Computed values

crystal & case & functional & remark & CBM depth below vacuum [eV] \\
\hline
WMoSeS$_{2}$Te & sheet, uniaxial Δa/a$_{0}$ = +1.6%, with a the shortest lattice vector & LDA & doubtful & 4.77 \\
Cu$_{2}$WS$_{4}$ & sheet, +2% in-plane uniaxial strain perpendicular to the shortest lattice vector & PW91+U & - & 4.27 \\
SnGeSe$_{2}$ & sheet, +4% in-plane biaxial strain & revTPSS & doubtful & 3.75 \\
TlGaSSe & sheet & HSE06 & doubtful & 4.59 \\
Sb$_{2}$Te$_{3}$ & sheet & GGA-PBE & - & 4.18 \\
AsNbS$_{4}$ & sheet & GGA-PBE & doubtful & 5.95 \\
CdBr$_{2}$ & sheet, in the CdCl$_{2}$ lattice & LDA & - & 3.85 \\
InI & sheet & GGA-PBE & - & 2.75 \\
WMoS4 & sheet, +2% uniaxial strain along a shortest lattice vector, other dimensions held & revPBE & - & 4.08 \\
Zr$_{2}$SnPtS$_{8}$ & sheet & HSE06 & - & 5.27 \\
Bi$_{2}$Te$_{3}$ & sheet & PBE0@PBE & - & 3.92 \\
GaS & sheet, in the GaSe lattice & LDA & - & 4.60 \\
MoS$_{2}$ & sheet & HSE06 & - & 3.95 \\
HfPtSe$_{4}$ & sheet & r²SCAN & - & 4.68 \\
CoBr2 & sheet & HSE06 & - & 3.89 \\
PbSnO2 & sheet, +1% biaxial strain in its plane & GGA-PBE & doubtful & 3.18 \\
MoO$_{2}$ & sheet & GGA-PBEsol & - & 5.67 \\
ScSbSeTe$_{2}$ & sheet & rSCAN & doubtful & 3.49 \\
GeBiSbTe4 & sheet, +3% uniaxial strain along a shortest lattice vector, other dimensions held & GGA-PBEsol & doubtful & 4.50 \\
PtSSe & sheet, +3% biaxial strain in its plane & GGA-PBEsol & - & 4.57 \\
SnCdSSe & sheet, on the lattice of SnGeSSe & GGA-PBE & doubtful & 3.92 \\
PtPdS$_{4}$ & sheet, +3% in-plane biaxial strain & GGA-PBE & - & 5.26 \\
LuTlAsCl & sheet & PBE+D3(BJ) & doubtful & 3.15 \\
Sn$_{2}$Ge$_{2}$P$_{2}$IBr & sheet, -1.5% in-plane biaxial strain & GGA-PBEsol & doubtful & 4.32 \\